Computed values

At the r2SCAN+rVV10 level, Bi substituting for Sn (next to 4 S and 2 Se) in Sn2S3Se (Ima2) (1 in 8) (remark: doubtful: it includes the strain energy of another functional's geometry) shows a substitution energy E_sub of 1.2 eV.
According to PET-OMat-S (machine-learned potential), the Ag_Mg defect in antifluorite dimagnesium germanide (on 1 of 32 sublattice sites) has a substitution energy E_sub of 0.5 eV.
According to PBEsol, the C_N defect (next to 3 Ge) in Zr3Ge3N8 (#146) (on 1 of 16 sublattice sites) (remark: doubtful: it includes the strain energy of another functional's geometry) has a substitution energy E_sub of 2.3 eV.
At the LAK level, the Ru_Co defect in CoNiSi4 (#59) (on 1 of 4 sublattice sites) (remark: doubtful: it includes the strain energy of another functional's geometry) shows a substitution energy E_sub of 0.2 eV.
At the PBE level, Al substituting for B in InBP2 (P-4m2) (1 in 8) shows a substitution energy E_sub of -2.0 eV.
According to AM05, the Cu_Au defect in A15 Nb3Au (on 1 of 8 sublattice sites) (remark: doubtful: it includes the strain energy of another functional's geometry) has a substitution energy E_sub of 0.8 eV.
According to PET-OMat-S (machine-learned potential), the Cl_S defect (next to 2 Nb and 1 Ti) in TiNbS4 (#65) (on 1 of 16 sublattice sites) has a substitution energy E_sub of -1.2 eV.
According to r2SCAN+D3(BJ), the I_S defect in a sheet of In6TeSe3S2 (on 1 of 6 sublattice sites) (remark: doubtful: it includes the strain energy of another functional's geometry) has a substitution energy E_sub of 1.4 eV.
According to LDA, the N_O defect (site 1 of 2) in Rb3TaO8 (#121) (on 1 of 16 sublattice sites) has a substitution energy E_sub of 3.0 eV.
According to r2SCAN+SOC, the Nb_Ti defect (site 1 of 2) in Ti4Co4SbAs3 (#215) (on 1 of 8 sublattice sites) (remark: doubtful: it includes the strain energy of another functional's geometry) has a substitution energy E_sub of 1.5 eV.
At the PBE+D3(BJ) level, the P_Se defect in tantalum(IV) selenide (#194) (on 1 of 16 sublattice sites) shows a substitution energy E_sub of 1.4 eV.
According to PET-OMAD-S (machine-learned potential), the Cd_In defect in face-centered cubic indium metal (on 1 of 27 sublattice sites) has a substitution energy E_sub of 0.1 eV.
According to PBE+D3(BJ), the W_Sn defect in SnReS3Se (#156) (on 1 of 4 sublattice sites) has a substitution energy E_sub of -1.0 eV.
At the r2SCAN level, B substituting for Ge in Ge3N4 (I-43d) (1 in 12) (remark: doubtful: it includes the strain energy of another functional's geometry) shows a substitution energy E_sub of 0.5 eV.
According to r2SCAN, the Mo_Ta defect (site 3 of 3) in Ta3VO10 (#38) (on 1 of 9 sublattice sites) has a substitution energy E_sub of 2.6 eV.
At the PBE level, Mo substituting for Ta in TaNbO5 (Pm) (1 in 4) (remark: doubtful: it includes the strain energy of another functional's geometry) shows a substitution energy E_sub of 3.5 eV.
At the r2SCAN+rVV10 level, Cl substituting for Se in MoSSe (P-6m2) (1 in 8) shows a substitution energy E_sub of 0.5 eV.
At the PBEsol level, the In_Ga defect in GaAlO3 (#161) (on 1 of 8 sublattice sites) shows a substitution energy E_sub of 1.3 eV.
According to SevenNet-0+D3(BJ) (machine-learned potential), In substituting for Si in SiC (I-4m2) (under -1.2% of biaxial strain in the (001) plane, 1 in 16) has a substitution energy E_sub of 3.8 eV.
At the PBE level, the Cd_Al defect in barium aluminum tantalate (#123) (on 1 of 4 sublattice sites) (remark: doubtful) shows a substitution energy E_sub of 5.0 eV.
At the PBE level, Ir substituting for Fe in marcasite-type FeSe2 (Pnnm) (1 in 8) (remark: doubtful: it includes the strain energy of another functional's geometry) shows a substitution energy E_sub of 0.3 eV.
At the MACE-MPA-0 (machine-learned potential) level, the Ge_Al defect in Cu2InAlO4 (#166) (on 1 of 4 sublattice sites) shows a substitution energy E_sub of 3.8 eV.
At the PBEsol level, Sn substituting for Ga (site 1 of 3) in GaBN2 (P3m1) (1 in 12) shows a substitution energy E_sub of 4.5 eV.
According to r2SCAN, the Ni_Cd defect in LiPt6Cd (#123) (on 1 of 4 sublattice sites) (remark: doubtful: it includes the strain energy of another functional's geometry) has a substitution energy E_sub of 0.7 eV.
At the PBE level, the As_Ge defect in WSiGe (#59) (on 1 of 8 sublattice sites) shows a substitution energy E_sub of 0.4 eV.
According to PBEsol, As substituting for S in a sheet of WS2 (1 in 24) (remark: doubtful) has a substitution energy E_sub of 2.3 eV.
According to PBEsol, the Ti_W defect (next to 10 Si) in W3MoGeSi7 (#38) (on 1 of 6 sublattice sites) (remark: doubtful: it includes the strain energy of another functional's geometry) has a substitution energy E_sub of -0.6 eV.
At the PBEsol level, the B_Si defect (site 4 of 5) in SiGe (#8) (on 1 of 15 sublattice sites) (remark: doubtful) shows a substitution energy E_sub of 0.7 eV.
At the PBEsol level, the P_Ge defect (site 5 of 7) in Ge7C (#156) (on 1 of 28 sublattice sites) shows a substitution energy E_sub of -0.2 eV.
At the PBEsol level, the Sn_Sb defect in Al2AsSb (#160) (on 1 of 7 sublattice sites) shows a substitution energy E_sub of 1.1 eV.
At the MACE-MPA-0+D3(BJ) (machine-learned potential) level, the P_Se defect (site 2 of 2) in aluminium monoselenide (#187) (on 1 of 16 sublattice sites) shows a substitution energy E_sub of 1.3 eV.
At the LDA level, the Mg_Ga defect in corundum-type gallium sesquioxide (on 1 of 16 sublattice sites) (remark: doubtful: it includes the strain energy of another functional's geometry) shows a substitution energy E_sub of 0.7 eV.